Computed values

HSE06 run on GdSI, 2D sheet finished: computed widest band gap in the vicinity of the Fermi level = 3.499 eV, computed energy separation between the highest filled and lowest empty states = 3.499 eV, largest atomic spin magnetic moment = 7.012 μ_B
PBEsol+DMFT run on Nb2MnSi2(1 0 0) surface in P4/mbm, 6.3 Å film (remark: not the ground state) finished: maximum long-time d-shell magnetic moment in the paramagnetic phase = 3.235 μ_B, maximum equal-time d-shell moment = 3.468 μ_B
SevenNet-l3i5 (machine-learned potential) run on Ge3Sn3Si2 in Cm finished: ΔEf = 0.04 eV atom⁻¹
r²SCAN run on NaAuS2O8 in P21/c, neutral vacancy on the O sublattice (site 2 of 4), 48-atom cell finished: mean radial shift ⟨Δr⟩ of the defect's first neighbours (negative if inward) = -0.477 Å, maximum atomic displacement in the host lattice = 1.354 Å
LDA run on Mn2Hg5(1 0 0) surface in P4/mbm, 4.9 Å film finished: E_vac − EF = 2.94 eV
LDA run on Sc5CuS8 in F-43m, neutral Cu-on-S antisite (next to 1 Cu and 3 Sc), 28-atom cell finished: computed widest band gap in the vicinity of the Fermi level = 1.151 eV, computed energy separation between the highest filled and lowest empty states = 0.000 eV
optB88-vdW run on Al6P3As2Sb in Cm, neutral Sb-on-Al antisite (site 2 of 6), 72-atom cell, from the pure elements (remark: doubtful: it includes the strain energy of another functional's geometry) finished: defect formation energy = 3.09 eV
HSE06 run on Sr2Cu3Al6, (10-10)-oriented film, about 13 Å thick (on the ordered crystal's own axes), with Au for the outermost Cu finished: computed energy band gap = 0.00 eV
LDA run on Ca2Zn2In in P4/mbm, Mg-on-In substitution, 1 in 6 finished: D(E) averaged from about 0.4 eV below to about 0.4 eV above EF = 0.615 states/eV per atom
PBEsol run on VRhSb in F-43m, (110) surface, 8.5 Å film finished: magnetic moment = 0.33 μ_B/atom
optB86b-vdW run on CuAl2-type Ta2Ni, Ag-on-Ni substitution, 1 in 8 finished: D(E) averaged from about 0.4 eV below to about 0.4 eV above EF = 0.938 states/eV per atom
r²SCAN run on ordered Ga1.5Al0.5NP in Amm2, Pb-on-Al substitution, 1 in 4 finished: total spin magnetic moment of the cell = 0.926 μ_B, largest atomic spin magnetic moment = 0.190 μ_B
HSE06 run on LaMn4Al8 in C2/m, Pb substituting for Al (10-fold site), 1 in 16 (remark: not the ground state) finished: D(E) averaged from about 0.4 eV below to about 0.4 eV above EF = 0.345 states/eV per atom, spin polarization around the Fermi energy = -31.60 %, total spin magnetic moment of the cell = 28.85 μ_B, largest atomic spin magnetic moment = 3.977 μ_B
r²SCAN run on CaY2As2(1 0 0) surface in P4/mbm, 11.6 Å film finished: specific surface energy = 1.40 J/m^2
HSEsol run on Fe5Co3PtNi in P4mm finished: magnetic moment = 2.29 μ_B/atom
HSE06 run on GeSc2Te4(1 0 0) surface in I-4m2, 11.6 Å film finished: computed Eg (direct) = 1.219 eV
PBEsol run on ordered MgS0.2Se0.8 in Immm finished: ΔEf = -1.30 eV atom⁻¹
r²SCAN run on SrAg2GaGe(1 0 0) surface in I4mm, 4.5 Å film finished: E_vac − EF = 3.69 eV
PET-OMat-S+D3(BJ) (machine-learned potential) run on CuAu-type CuInS2 finished: stiffness matrix element C44 = 33.67 GPa, Poisson's ratio νH in the Hill approximation = 0.351
PBEsol run on Mg3AgCu2(1 1 0) surface in P4/mmm, 6.6 Å film finished: E_vac − EF = 4.00 eV
PBEsol run on Si6Ge5S in Cm, close pair (remark: doubtful) finished: pair association energy (negative favors association) = -1.017 eV
r²SCAN run on KGdPdO3(1 0 0) surface in C2/m, 18.8 Å film (remark: doubtful: it includes the strain energy of another functional's geometry) finished: specific surface energy = 0.74 J/m^2
LDA run on ordered In0.5Ga0.5Te in P3m1, 2D sheet, 2 layers finished: computed Eg (direct) = 0.855 eV
revTPSS run on W2Si in I4/mcm, neutral C interstitial, 24-atom cell, Si-rich (remark: doubtful: it includes the strain energy of another functional's geometry) finished: defect formation energy = 2.54 eV
r²SCAN run on ordered Cs1.5Rb0.5AuP in Pm finished: cell volume per atom = 34.3 A^3/atom
PET-OMat-S (machine-learned potential) run on YCu2Ga2 in P4/nmm finished: lowest optical phonon frequency at Γ (imaginary shown as negative) = 60.84 cm-1
r²SCAN run on LaRhGe(11-20) surface in P63/mmc, 4.2 Å film finished: average nearest-neighbor distance ⟨dNN⟩ = 2.564 Å, slab thickness d between the centres of the outermost atoms = 2.839 Å, minimum atomic pair distance r_min = 2.394 Å
PBEsol+DMFT run on FeCo5(1 1 0) surface in P4/mmm, 6.9 Å film finished: computed energy band gap = 0.00 eV
r²SCAN run on ordered In0.8Ga0.2As0.6Sb0.4(11-20) surface in R3m, 4.4 Å film finished: specific surface energy = 0.37 J/m^2
MACE-MPA-0 (machine-learned potential) run on MnNi4Si2Ge4 in I-42m finished: stiffness matrix element C44 = 47.84 GPa, highest Γ-point phonon frequency of the simulation cell = 403.0 cm-1, mixing energy relative to MnNi4Ge6 and MnNi4Si6 in the I-42m structure = -6.766 meV per atom, Poisson's ratio νH in the Hill approximation = 0.337, longitudinal wave velocity of the polycrystalline aggregate = 5.387 km s⁻¹, transverse wave speed cT in a polycrystalline solid = 2.670 km s⁻¹
N12-SX run on Po4S5O3 in P-43m finished: computed energy band gap = 0.71 eV
PET-OMAD-S (machine-learned potential) run on Sn2SiGe5C2 in Cm finished: cell volume per atom = 19.3 A^3/atom